1. orthorhombic CuMnHfS4(110) (space group Imma, orthorhombic): r2SCAN meta-GGA surface formation energy 0.56 J m-2
2. trigonal BiMn2O6(0001) (space group P-31m, trigonal): r2SCAN meta-GGA surface formation energy 0.80 J m-2
3. hexagonal Tb2RhAl3(10-10) (space group P63/mmc, hexagonal): r2SCAN meta-GGA surface formation energy 1.27 J m-2
4. MnFeB (space group C2/m), (101) surface: r2SCAN meta-GGA surface formation energy 2.37 J m-2
5. tetragonal K2AlF5(211) (space group P4/mmm, tetragonal): r2SCAN+rVV10 surface formation energy 0.46 J m-2
6. hexagonal Nd5CuBi3(0001) (space group P63/mcm, hexagonal): r2SCAN+rVV10 surface formation energy 1.02 J m-2
7. SrSn3Se4 (space group Pm), (001) surface: r2SCAN meta-GGA (remark: may be polar) surface formation energy 0.23 J m-2
8. tetragonal PrPd4Sb2(201) (space group P42/mnm, tetragonal): r2SCAN meta-GGA surface formation energy 1.08 J m-2